tetragonal RuIr3 (I4/mmm, no. 139) was studied in LDA, where its density of states within about 0.2 eV of the Fermi level equals 0.888 states/eV per atom and its mean Fermi velocity equals 6.551 10⁵ m/s.